Simulation summary

With r2SCAN, we obtain for Rb2ZrTe3O12 (space group R-3m) a net magnetic moment μ of 0.00 μB/atom.